Relaxed structures from a DFT study of Zn(C2H5)2 adsorbed on Mo(110) precovered with 5.3 I per nm²

They can include metastable forms and reference structures, such as a clean host or a free molecule. Learned potentials proposed many of the starting structures, and made any amorphous part.

A slab (C4H10I6Mo64Zn), relaxed in rev-vdW-DF2 with the first 32 atoms held:
85
Lattice="10.9074 0 0 -3.6358 10.2836 0 0 0 27.5" pbc="T T F"
Mo 0 0 6
Mo 2.727 0 6
Mo 5.454 0 6
Mo 8.181 0 6
Mo -0.909 2.571 6
Mo 1.818 2.571 6
Mo 4.545 2.571 6
Mo 7.272 2.571 6
Mo -1.818 5.142 6
Mo 0.909 5.142 6
Mo 3.636 5.142 6
Mo 6.363 5.142 6
Mo -2.727 7.713 6
Mo 0 7.713 6
Mo 2.727 7.713 6
Mo 5.454 7.713 6
Mo 0.909 1.285 8.226
Mo 3.636 1.285 8.226
Mo 6.363 1.285 8.226
Mo 9.089 1.285 8.226
Mo 0 3.856 8.226
Mo 2.727 3.856 8.226
Mo 5.454 3.856 8.226
Mo 8.181 3.856 8.226
Mo -0.909 6.427 8.226
Mo 1.818 6.427 8.226
Mo 4.545 6.427 8.226
Mo 7.272 6.427 8.226
Mo -1.818 8.998 8.226
Mo 0.909 8.998 8.226
Mo 3.636 8.998 8.226
Mo 6.363 8.998 8.226
Mo 5.455 0.008 10.445
Mo 1.804 2.574 10.422
Mo 7.295 2.557 10.445
Mo 3.634 5.132 10.441
Mo 8.196 0.001 10.474
Mo 10.898 0.009 10.489
Mo -0.906 2.573 10.479
Mo 4.546 2.575 10.457
Mo 0.899 5.143 10.456
Mo 6.351 5.146 10.468
Mo 9.082 5.142 10.467
Mo 0.015 7.702 10.459
Mo 2.727 7.714 10.478
Mo 5.439 7.718 10.458
Mo 8.177 7.715 10.47
Mo -0.9 10.278 10.465
Mo 0.877 1.279 12.649
Mo 3.563 1.325 12.557
Mo 6.343 1.27 12.621
Mo 5.523 3.819 12.563
Mo 0.058 3.85 12.597
Mo 2.718 3.865 12.626
Mo 8.217 3.879 12.64
Mo 1.847 6.381 12.558
Mo 7.224 6.471 12.587
Mo -1.762 8.949 12.575
Mo 3.596 9.04 12.559
Mo 9.045 1.334 12.735
Mo -0.93 6.413 12.736
Mo 4.546 6.407 12.734
Mo 0.904 9.012 12.75
Mo 6.374 9.007 12.743
H 7.934 0.805 14.744
Zn -0.703 2.562 14.822
I 4.823 0.653 14.962
I 4.18 4.468 14.95
I 8.2 5.528 14.998
I 0.765 7.176 14.968
I 4.676 8.198 14.964
I -2.753 9.87 14.971
C 8.456 1.584 15.347
H 7.739 2.414 15.424
H 0.925 4.396 15.717
C 0.376 3.569 16.187
H 2.105 2.24 16.332
H 9.49 0.208 16.736
C 8.737 1.009 16.744
H -0.391 4.021 16.842
C 1.334 2.685 16.981
H 7.817 0.587 17.189
H 9.099 1.793 17.427
H 0.818 1.856 17.491
H 1.865 3.264 17.76

A slab (C4H10I6Mo64Zn), relaxed in rev-vdW-DF2 with the first 32 atoms held:
85
Lattice="10.9074 0 0 -3.6358 10.2836 0 0 0 27.5" pbc="T T F"
Mo 0 0 6
Mo 2.727 0 6
Mo 5.454 0 6
Mo 8.181 0 6
Mo -0.909 2.571 6
Mo 1.818 2.571 6
Mo 4.545 2.571 6
Mo 7.272 2.571 6
Mo -1.818 5.142 6
Mo 0.909 5.142 6
Mo 3.636 5.142 6
Mo 6.363 5.142 6
Mo -2.727 7.713 6
Mo 0 7.713 6
Mo 2.727 7.713 6
Mo 5.454 7.713 6
Mo 0.909 1.285 8.226
Mo 3.636 1.285 8.226
Mo 6.363 1.285 8.226
Mo 9.089 1.285 8.226
Mo 0 3.856 8.226
Mo 2.727 3.856 8.226
Mo 5.454 3.856 8.226
Mo 8.181 3.856 8.226
Mo -0.909 6.427 8.226
Mo 1.818 6.427 8.226
Mo 4.545 6.427 8.226
Mo 7.272 6.427 8.226
Mo -1.818 8.998 8.226
Mo 0.909 8.998 8.226
Mo 3.636 8.998 8.226
Mo 6.363 8.998 8.226
Mo 4.545 2.582 10.44
Mo 6.377 5.139 10.423
Mo 0.882 5.16 10.45
Mo 5.453 -0.001 10.477
Mo 8.168 0.009 10.464
Mo -0.901 2.569 10.466
Mo 1.829 2.565 10.461
Mo 7.279 2.565 10.452
Mo 3.63 5.142 10.458
Mo 9.08 5.137 10.465
Mo -2.719 7.703 10.485
Mo -0.011 7.712 10.473
Mo 2.73 7.704 10.455
Mo 5.449 7.719 10.471
Mo -3.635 10.281 10.473
Mo -0.896 10.275 10.456
Mo 4.62 6.386 12.545
Mo 0.961 8.964 12.549
Mo 0.956 1.24 12.583
Mo 6.331 1.336 12.557
Mo -0.04 3.82 12.631
Mo 5.469 3.843 12.639
Mo 2.642 3.897 12.551
Mo 8.127 3.865 12.581
Mo 6.32 9.045 12.583
Mo 3.634 1.309 12.73
Mo 9.106 1.305 12.75
Mo -0.904 6.384 12.726
Mo 1.844 6.43 12.663
Mo 7.32 6.424 12.677
Mo -1.828 8.987 12.75
Mo 3.647 8.998 12.757
H 0.415 6.889 14.357
I 3.925 3.248 14.927
Zn 8.855 5.178 14.86
I -0.124 9.821 14.949
I 7.403 0.593 14.986
I -0.02 2.162 15.001
H 0.593 5.227 15.036
C -0.083 6.095 15.025
I 3.473 7.078 14.974
I 7.309 8.114 15.005
H 6.594 3.271 16.346
C -0.111 6.709 16.431
H 6.116 4.966 16.534
H -0.936 7.422 16.578
C 8.265 4.624 16.694
H 0.832 7.237 16.658
C 6.82 4.198 16.894
H 8.962 3.834 17.023
H -0.223 5.912 17.18
H 8.486 5.516 17.304
H 6.586 4.014 17.959

A slab (C4H10I6Mo64Zn), relaxed in rev-vdW-DF2 with the first 32 atoms held:
85
Lattice="10.9074 0 0 -3.6358 10.2836 0 0 0 27.5" pbc="T T F"
Mo 0 0 6
Mo 2.727 0 6
Mo 5.454 0 6
Mo 8.181 0 6
Mo -0.909 2.571 6
Mo 1.818 2.571 6
Mo 4.545 2.571 6
Mo 7.272 2.571 6
Mo -1.818 5.142 6
Mo 0.909 5.142 6
Mo 3.636 5.142 6
Mo 6.363 5.142 6
Mo -2.727 7.713 6
Mo 0 7.713 6
Mo 2.727 7.713 6
Mo 5.454 7.713 6
Mo 0.909 1.285 8.226
Mo 3.636 1.285 8.226
Mo 6.363 1.285 8.226
Mo 9.089 1.285 8.226
Mo 0 3.856 8.226
Mo 2.727 3.856 8.226
Mo 5.454 3.856 8.226
Mo 8.181 3.856 8.226
Mo -0.909 6.427 8.226
Mo 1.818 6.427 8.226
Mo 4.545 6.427 8.226
Mo 7.272 6.427 8.226
Mo -1.818 8.998 8.226
Mo 0.909 8.998 8.226
Mo 3.636 8.998 8.226
Mo 6.363 8.998 8.226
Mo 8.191 0.002 10.436
Mo 4.55 2.576 10.446
Mo 3.635 5.136 10.44
Mo 9.082 5.151 10.44
Mo 0.005 7.728 10.397
Mo 5.45 -0.001 10.482
Mo 10.89 0.018 10.475
Mo 1.817 2.543 10.463
Mo 7.291 2.542 10.464
Mo -0.896 2.571 10.477
Mo 0.91 5.144 10.454
Mo 6.364 5.168 10.46
Mo 2.728 7.713 10.483
Mo 5.455 7.709 10.486
Mo 8.164 7.701 10.462
Mo -0.906 10.276 10.459
Mo 8.199 3.865 12.545
Mo 0.871 1.316 12.643
Mo 6.413 1.257 12.585
Mo 5.447 3.846 12.588
Mo 0.018 3.875 12.626
Mo 2.718 3.854 12.593
Mo -0.893 6.455 12.566
Mo 1.752 6.451 12.586
Mo -1.755 8.977 12.568
Mo 6.28 9.046 12.615
Mo 3.65 1.331 12.71
Mo 4.557 6.356 12.699
Mo 7.302 6.399 12.698
Mo 0.912 8.995 12.659
Mo 3.598 9.014 12.651
Mo 9.152 1.242 12.89
H 8.029 0.764 14.61
I 2.07 0.155 14.925
I 2.785 5.332 14.932
I 9.034 5.282 14.887
I 5.989 7.494 14.947
Zn -0.226 2.348 14.956
I 5.282 2.387 14.953
C 8.803 1.327 15.224
I 2.197 8.964 15.172
H 8.262 2.232 15.547
H 6.366 10.073 16.261
C 9.145 0.457 16.439
H 0.52 4.254 16.509
C 0.27 3.201 16.711
H 4.657 10.104 16.735
H 2.348 2.565 16.979
H 9.396 1.089 17.304
H -0.67 3.212 17.292
C 1.389 2.551 17.522
H 1.17 1.499 17.767
H 1.555 3.076 18.48

A slab (C4H10I6Mo64Zn), relaxed in rev-vdW-DF2 with the first 32 atoms held:
85
Lattice="10.9074 0 0 -3.6358 10.2836 0 0 0 27.5" pbc="T T F"
Mo 0 0 6
Mo 2.727 0 6
Mo 5.454 0 6
Mo 8.181 0 6
Mo -0.909 2.571 6
Mo 1.818 2.571 6
Mo 4.545 2.571 6
Mo 7.272 2.571 6
Mo -1.818 5.142 6
Mo 0.909 5.142 6
Mo 3.636 5.142 6
Mo 6.363 5.142 6
Mo -2.727 7.713 6
Mo 0 7.713 6
Mo 2.727 7.713 6
Mo 5.454 7.713 6
Mo 0.909 1.285 8.226
Mo 3.636 1.285 8.226
Mo 6.363 1.285 8.226
Mo 9.089 1.285 8.226
Mo 0 3.856 8.226
Mo 2.727 3.856 8.226
Mo 5.454 3.856 8.226
Mo 8.181 3.856 8.226
Mo -0.909 6.427 8.226
Mo 1.818 6.427 8.226
Mo 4.545 6.427 8.226
Mo 7.272 6.427 8.226
Mo -1.818 8.998 8.226
Mo 0.909 8.998 8.226
Mo 3.636 8.998 8.226
Mo 6.363 8.998 8.226
Mo -0.893 2.581 10.446
Mo 3.622 5.131 10.445
Mo 6.373 5.146 10.441
Mo 0.004 0.011 10.459
Mo 8.182 0.002 10.467
Mo 1.826 2.576 10.463
Mo 4.548 2.563 10.475
Mo 7.262 2.566 10.45
Mo 0.903 5.132 10.454
Mo 9.086 5.147 10.472
Mo -2.724 7.712 10.46
Mo -0.002 7.725 10.46
Mo 2.729 7.708 10.471
Mo 5.455 7.716 10.479
Mo -0.912 10.274 10.464
Mo 1.816 10.279 10.469
Mo 9.117 1.243 12.609
Mo 0.822 1.316 12.645
Mo 3.712 1.261 12.63
Mo 0.074 3.79 12.649
Mo 5.497 3.839 12.61
Mo 8.132 3.889 12.604
Mo 1.895 6.392 12.622
Mo 4.557 6.436 12.603
Mo -0.975 6.466 12.617
Mo 6.347 8.961 12.611
Mo 6.358 1.311 12.651
Mo 2.655 3.929 12.655
Mo 7.292 6.401 12.655
Mo -1.76 8.965 12.663
Mo 0.836 9.046 12.655
Mo 3.605 9.017 12.661
I 4.045 3.048 14.926
I -1.281 4.724 14.917
I 7.776 0.736 15.016
I 5.944 7.192 14.975
I 1.842 7.876 15.002
I 1.241 0.007 15.085
H -1.851 7.318 16.548
H 4.828 0.498 16.629
C -1.619 7.558 17.6
Zn -0.318 9.016 17.579
C 4.592 0.212 17.669
H 3.165 1.841 18.042
H -1.128 6.661 18.017
H 7.465 8.733 17.956
H 1.901 10.118 18.099
H 7.288 7.013 18.341
C 7.995 7.861 18.371
C 4.1 1.433 18.458
H 4.838 2.254 18.456
H -2.718 8.078 19.432
H 3.899 1.186 19.512

A slab (C4H10I6Mo64Zn), relaxed in rev-vdW-DF2 with the first 32 atoms held:
85
Lattice="10.9074 0 0 -3.6358 10.2836 0 0 0 30" pbc="T T F"
Mo 0 0 6
Mo 2.727 0 6
Mo 5.454 0 6
Mo 8.181 0 6
Mo -0.909 2.571 6
Mo 1.818 2.571 6
Mo 4.545 2.571 6
Mo 7.272 2.571 6
Mo -1.818 5.142 6
Mo 0.909 5.142 6
Mo 3.636 5.142 6
Mo 6.363 5.142 6
Mo -2.727 7.713 6
Mo 0 7.713 6
Mo 2.727 7.713 6
Mo 5.454 7.713 6
Mo 0.909 1.285 8.226
Mo 3.636 1.285 8.226
Mo 6.363 1.285 8.226
Mo 9.089 1.285 8.226
Mo 0 3.856 8.226
Mo 2.727 3.856 8.226
Mo 5.454 3.856 8.226
Mo 8.181 3.856 8.226
Mo -0.909 6.427 8.226
Mo 1.818 6.427 8.226
Mo 4.545 6.427 8.226
Mo 7.272 6.427 8.226
Mo -1.818 8.998 8.226
Mo 0.909 8.998 8.226
Mo 3.636 8.998 8.226
Mo 6.363 8.998 8.226
Mo 0.012 0.006 10.444
Mo 2.738 0.012 10.444
Mo 1.804 2.565 10.443
Mo 9.988 2.56 10.445
Mo 6.35 5.139 10.438
Mo 2.74 7.715 10.439
Mo 8.184 0.004 10.481
Mo 4.541 2.566 10.481
Mo 7.275 2.572 10.457
Mo 0.904 5.142 10.469
Mo 3.633 5.136 10.486
Mo -1.811 5.158 10.46
Mo -2.724 7.713 10.468
Mo -0.006 7.697 10.458
Mo 5.457 7.719 10.487
Mo 1.816 10.282 10.458
Mo 9.175 1.229 12.603
Mo 0.907 1.284 12.631
Mo 3.546 1.34 12.6
Mo 0.034 3.836 12.559
Mo 5.496 3.854 12.599
Mo 8.133 3.866 12.613
Mo 7.305 6.385 12.587
Mo 1.778 6.464 12.587
Mo -1.851 9.017 12.554
Mo 0.954 8.987 12.613
Mo 3.592 8.997 12.598
Mo 6.365 1.285 12.719
Mo 2.757 3.852 12.702
Mo -0.912 6.428 12.74
Mo 4.547 6.422 12.708
Mo 6.329 9 12.711
I 4.67 0.308 14.934
I 8.065 2.274 14.945
I 0.622 5.293 14.926
I -2.464 7.579 14.92
I 4.371 4.46 15.04
I 4.697 8.384 15.045
H 1.137 1.205 15.367
H -0.087 0.387 16.358
C 0.714 1.142 16.399
H 0.238 2.116 16.596
H -1.364 10.118 17.173
C 1.795 0.798 17.428
H 2.604 1.55 17.394
Zn 1.191 0.67 19.285
C 0.624 0.541 21.144
H 10.441 0.706 21.176
H -2.858 9.781 21.465
H 1.154 2.557 21.843
H 2.426 1.356 22.11
C 1.335 1.504 22.108
H 0.989 1.369 23.146
